First-principles data

formula, space group, system, theory, result
Nb5Se4, I4/m, +0.75% uniaxial strain along [100], r2SCAN meta-GGA, atomic volume 19.0 Å³/atom
PbInAsSe, R3m, on the lattice of CdInAsSe, DFT-LDA, DOS near EF (about ±0.2 eV) 0.263 states/eV per atom; Fermi velocity averaged over the Fermi surface 4.043 10⁵ m/s